DFT results

At the r²SCAN+rVV10 level, the reaction CH3Cl(g) → CH3* + Cl* (dissociative adsorption) at two neighbouring top atoms (bare Si and bare Si) on otherwise H-covered 4H-SiC(0001) (0.98 nm² cell) shows a Bader partial charge of the reacting carbon atom at the transition state of 0.05 e and a Bader partial charge of the reacting chlorine atom at the transition state of -0.47 e.
At the PBEsol (partly with r²SCAN force constants) + T-matrix level, Er on Ga's site in wurtzite GaN (P63mc) (neutral) (remark: not checked against measurements; from a small supercell, whose images affect the defect strongly) shows a phonon-scattering resonance frequency f_res of 2.5 THz.